DFT results

Crystal	Space group	Theory	Remark	Formation energy [eV/atom]	observed
TiMoS2Te2	P3m1	mBEEF	doubtful: it includes the strain energy of another functional's geometry	-0.73	-
tantalum disilicide (TaSi₂)	I4/mmm, No. 139	DFT (r2SCAN)	-	-0.36	TaSi2 (P6222): formation enthalpy = -115.9 kJ/mol (298 K)